Computed values

1. TlCu2SbSe4 (space group P3121), temperature: 300: Boltzmann equation in PET-MAD, on a structure that the potential relaxed and DFT didn't mean width of the phonons, as a share of their frequency, at 300 K by the Boltzmann equation in a learned potential 8.19 %
2. YReB₂ (space group Pnma), temperature: 300: Boltzmann equation in PET-MAD, on a structure that the potential relaxed and DFT didn't mean width of the phonons, as a share of their frequency, at 300 K by the Boltzmann equation in a learned potential 0.75 %, share of the lattice thermal conductivity that is tunnelling between modes at 300 K by the Boltzmann equation in a learned potential 0.60 %, share of the heat-carrying phonons' scattering that is by four-phonon collisions at 300 K by the Boltzmann equation in a learned potential 3.7 %, free path beyond which half of the heat is carried at 300 K by the Boltzmann equation in a learned potential 99.5 nm
3. Li₃Mg₅V₂O₇F₃ (space group P4/mmm), temperature: 300: Boltzmann equation in PET-OMat, on a structure that the potential relaxed and DFT didn't mean width of the phonons, as a share of their frequency, at 300 K by the Boltzmann equation in a learned potential 8.44 %
4. Zn₂(NH₂)Br₃ (space group C2), temperature: 300: Boltzmann equation in PET-MAD, on a structure that the potential relaxed and DFT didn't mean width of the phonons, as a share of their frequency, at 300 K by the Boltzmann equation in a learned potential 15.10 %
5. Hg₃CrO₆ (space group P1̄), temperature: 300: Boltzmann equation in PET-MAD, on a structure that the potential relaxed and DFT didn't mean width of the phonons, as a share of their frequency, at 300 K by the Boltzmann equation in a learned potential 36.17 %
6. CuB₆S₂ (space group C2/c), temperature: 300: Boltzmann equation in PET-MAD, on a structure that the potential relaxed and DFT didn't mean width of the phonons, as a share of their frequency, at 300 K by the Boltzmann equation in a learned potential 3.33 %, share of the lattice thermal conductivity that is tunnelling between modes at 300 K by the Boltzmann equation in a learned potential 11.94 %, share of the heat-carrying phonons' scattering that is by four-phonon collisions at 300 K by the Boltzmann equation in a learned potential 7.6 %, free path beyond which half of the heat is carried at 300 K by the Boltzmann equation in a learned potential 7.8 nm
7. Cs₂WO₃S (space group Pnma), temperature: 300: Boltzmann equation in PET-MAD, on a structure that the potential relaxed and DFT didn't mean width of the phonons, as a share of their frequency, at 300 K by the Boltzmann equation in a learned potential 23.91 %
8. LiAgBi2Se4 (space group Imma), temperature: 300: Boltzmann equation in PET-MAD, on a structure that the potential relaxed and DFT didn't mean width of the phonons, as a share of their frequency, at 300 K by the Boltzmann equation in a learned potential 20.99 %
9. pyrochlore Tb₂Hf₂O₇, temperature: 300: Boltzmann equation in PET-OMat, on a structure that the potential relaxed and DFT didn't mean width of the phonons, as a share of their frequency, at 300 K by the Boltzmann equation in a learned potential 26.00 %
10. Ag2Ba2SrDy2O5Se2 (space group Cmc21), temperature: 300: Boltzmann equation in PET-OMat, on a structure that the potential relaxed and DFT didn't mean width of the phonons, as a share of their frequency, at 300 K by the Boltzmann equation in a learned potential 12.20 %
11. Na4MgAlAs3 (space group P-1), temperature: 300: Boltzmann equation in PET-MAD, on a structure that the potential relaxed and DFT didn't mean width of the phonons, as a share of their frequency, at 300 K by the Boltzmann equation in a learned potential 8.36 %
12. NaMgI3 (space group R3c), temperature: 300: Boltzmann equation in PET-MAD, on a structure that the potential relaxed and DFT didn't mean width of the phonons, as a share of their frequency, at 300 K by the Boltzmann equation in a learned potential 10.40 %
13. MoGe₂ (space group P6₂22), temperature: 300: Boltzmann equation in PET-MAD, on a structure that the potential relaxed and DFT didn't mean width of the phonons, as a share of their frequency, at 300 K by the Boltzmann equation in a learned potential 0.97 %, share of the lattice thermal conductivity that is tunnelling between modes at 300 K by the Boltzmann equation in a learned potential 5.19 %, share of the heat-carrying phonons' scattering that is by four-phonon collisions at 300 K by the Boltzmann equation in a learned potential 7.7 %, free path beyond which half of the heat is carried at 300 K by the Boltzmann equation in a learned potential 19.3 nm
14. Bi₃Ni₂TaO₉ (space group P3c1), temperature: 300: Boltzmann equation in PET-OMat, on a structure that the potential relaxed and DFT didn't mean width of the phonons, as a share of their frequency, at 300 K by the Boltzmann equation in a learned potential 5.58 %, share of the lattice thermal conductivity that is tunnelling between modes at 300 K by the Boltzmann equation in a learned potential 29.07 %, share of the heat-carrying phonons' scattering that is by four-phonon collisions at 300 K by the Boltzmann equation in a learned potential 12.2 %, free path beyond which half of the heat is carried at 300 K by the Boltzmann equation in a learned potential 21.2 nm
15. LaPtSb (space group F4̄3m), temperature: 300: Boltzmann equation in PET-OMat, on a structure that the potential relaxed and DFT didn't mean width of the phonons, as a share of their frequency, at 300 K by the Boltzmann equation in a learned potential 9.27 %
16. KTl3Cu4O4 (space group Cm), temperature: 300: Boltzmann equation in PET-MAD, on a structure that the potential relaxed and DFT didn't mean width of the phonons, as a share of their frequency, at 300 K by the Boltzmann equation in a learned potential 8.79 %
17. Ni2O3 (space group C2/m), temperature: 300: Boltzmann equation in PET-OMat, on a structure that the potential relaxed and DFT didn't mean width of the phonons, as a share of their frequency, at 300 K by the Boltzmann equation in a learned potential 1.68 %, share of the lattice thermal conductivity that is tunnelling between modes at 300 K by the Boltzmann equation in a learned potential 2.89 %, share of the heat-carrying phonons' scattering that is by four-phonon collisions at 300 K by the Boltzmann equation in a learned potential 2.4 %, free path beyond which half of the heat is carried at 300 K by the Boltzmann equation in a learned potential 19.9 nm
18. AgCuSc₂Te₄ (space group R3m), temperature: 300: Boltzmann equation in PET-MAD, on a structure that the potential relaxed and DFT didn't mean width of the phonons, as a share of their frequency, at 300 K by the Boltzmann equation in a learned potential 8.42 %
19. LiZnAuSnTe4 (space group I-4), temperature: 300: Boltzmann equation in PET-MAD, on a structure that the potential relaxed and DFT didn't mean width of the phonons, as a share of their frequency, at 300 K by the Boltzmann equation in a learned potential 20.54 %
20. K₂WSeO₆ (space group P2₁3), temperature: 300: Boltzmann equation in PET-MAD, on a structure that the potential relaxed and DFT didn't mean width of the phonons, as a share of their frequency, at 300 K by the Boltzmann equation in a learned potential 17.37 %
21. Ag₂BaSnTe₄ (space group I222), temperature: 300: Boltzmann equation in PET-MAD, on a structure that the potential relaxed and DFT didn't mean width of the phonons, as a share of their frequency, at 300 K by the Boltzmann equation in a learned potential 23.66 %
22. Cu₃Mo₂O₉ (space group Pnma), temperature: 300: Boltzmann equation in PET-MAD, on a structure that the potential relaxed and DFT didn't mean width of the phonons, as a share of their frequency, at 300 K by the Boltzmann equation in a learned potential 13.90 %
23. AgLa₆In₃Te₁₄ (space group P3), temperature: 300: Boltzmann equation in PET-MAD, on a structure that the potential relaxed and DFT didn't mean width of the phonons, as a share of their frequency, at 300 K by the Boltzmann equation in a learned potential 8.19 %
24. Cs₃NaCu₂Si₃Te₉ (space group P2₁3), temperature: 300: Boltzmann equation in PET-MAD, on a structure that the potential relaxed and DFT didn't mean width of the phonons, as a share of their frequency, at 300 K by the Boltzmann equation in a learned potential 11.61 %